DFT results

We ran PBEsol on Ir7Fe in Fm-3m (at 5 GPa) (remark: not the ground state) and found that its cell volume per atom is 13.6 Å3/atom.
When GaLi2BS4 in I-4 is calculated with PBEsol, the ΔHf is -0.94 eV atom⁻¹.
We ran r²SCAN on Al3PAs2 in P63mc and found that its ΔHf is -0.66 eV atom⁻¹.
When L12 FeNi3 (-3% uniaxial strain along [110]) is calculated with r²SCAN (remark: without LO-TO splitting), the highest-frequency Γ mode without LO–TO splitting is 316 1/cm.
When PbSi4C5 in P3m1 is calculated with PET-MAD-S 1.6 (machine-learned potential) (remark: without LO-TO splitting), the highest-frequency Γ mode without LO–TO splitting is 902 1/cm.
When RhLa2 in R-3m (-1.6% biaxial strain in the (0001) plane) is calculated with PET-MAD-S 1.6 (machine-learned potential) (remark: without LO-TO splitting), the highest-frequency Γ mode without LO–TO splitting is 141 1/cm.
When Hg3NCl3 in Pm is calculated with PET-OMat-S (machine-learned potential), the frequency of the lowest Γ-point optical mode (negative values denote imaginary frequencies) is 15.11 1/cm.
When SrCu2In2 in I4/mmm is calculated with HSEsol, the cell volume per atom is 21.7 Å3/atom.
When In2B3Sb5 in R3m is calculated with PBEsol (remark: doubtful), the mean density of states in a window of roughly ±0.2 eV centred on EF is 0.379 states/eV per atom.
When Pb2SeTe in Pmm2 is calculated with HSE06, the longest Pb–X distance (X = first-shell neighbor) is 3.462 Å.
We ran r²SCAN on MoTa3As4 in C2 and found that its cell volume per atom is 17.0 Å3/atom.
We ran r²SCAN on AlW6Ge in Pm-3 and found that its cell volume per atom is 15.3 Å3/atom.
We ran r²SCAN on Cd3LiRbO4 in Cm (-0.5% uniaxial strain along [010]) and found that its cell volume per atom is 15.5 Å3/atom.
When Ga2AlBi3 in Pmm2 is calculated with r2SCAN+rVV10 (remark: doubtful: it includes the strain energy of another functional's geometry), the ΔHf is 0.04 eV atom⁻¹.
We ran HSE06 on ThCs2IBr5 in Cm (remark: doubtful: it includes the strain energy of another functional's geometry) and found that its enthalpy of mixing ΔH_mix from the P-3m1 end members Cs2ThI6 and Cs2ThBr6 is 2.575 meV/atom.
We ran DSH on BaAg2SiSe3S in Cm and found that its theoretical electronic band gap is 2.02 eV.